{"compound": "Sc8CoNi2", "space_group": "C2/m", "method": "r2SCAN", "ΔHf [eV per atom]": -0.24}
{"compound": "HfMoSi", "space_group": "Pnma", "method": "r2SCAN", "NN Mo–Si separation [Å]": 2.50, "NN Hf–Si separation [Å]": 2.73}
{"compound": "CaPd2Ga3", "space_group": "P6/mmm", "method": "r2SCAN", "mean atomic volume [Å^3/atom]": 17.7}
{"compound": "Au2 Ga2 In1", "space_group": "P6₃/mmc, #194", "method": "r2SCAN", "Au 5d orbital occupancy per atom": 9.5, "occupied Au 5d band center relative to the Fermi level [eV]": -5.36, "In 5s orbital occupancy per atom": 1.3, "occupied In 5s band center relative to the Fermi level [eV]": -5.30, "In 5p orbital occupancy per atom": 2.0, "occupied In 5p band center relative to the Fermi level [eV]": -3.56}
{"compound": "GaTiI4", "space_group": "C2/m", "method": "r2SCAN+U+rVV10", "ΔHf [eV per atom]": -0.71}
{"compound": "C8H9ClO2", "space_group": "Pnma", "method": "r2SCAN+rVV10", "average net Bader charge per C atom [e]": 0.25, "average net Bader charge per H atom [e]": 0.07, "average net Bader charge per O atom [e]": -1.16, "average net Bader charge per Cl atom [e]": -0.27}
{"compound": "H6 O6 Pb1 Rb2", "space_group": "R3̄, #148", "method": "r2SCAN", "mean atomic volume [Å^3/atom]": 11.8}
{"compound": "B6 O12 Se1 Zn4", "space_group": "I4̄3m, #217", "method": "r2SCAN", "average net Bader charge per Zn atom [e]": 1.25, "average net Bader charge per B atom [e]": 2.45, "average net Bader charge per O atom [e]": -1.57, "average net Bader charge per Se atom [e]": -0.82}
{"compound": "Cu1 Ga2 Ge1 Y2", "space_group": "P6̄m2, #187", "method": "r2SCAN", "ΔHf [eV per atom]": -0.75}
{"compound": "Ca7 N6 Ti1", "space_group": "Ibam, #72", "method": "r2SCAN", "ΔHf [eV per atom]": -1.18}
{"compound": "Ba2 F9 Fr1 Ni2", "space_group": "R3m, #160", "method": "HSE06", "calculated Eg (direct) [eV]": 6.36, "calculated band gap with SOC [eV]": 6.03}
{"compound": "C₆H₁₃N₃O₁₁P₂Zn₂", "space_group": "P1̄, #2", "method": "r2SCAN+rVV10", "CB effective mass mn* within the layers [m_0]": 46, "conduction-band density-of-states effective mass [m_0]": 16, "300 K effective density of conduction-band states NC [per cm³]": 1.6e+21, "ΔE to next CB [eV]": 0.00, "hole eff. mass [m_0]": 16, "in-plane hole mass [m_0]": 23}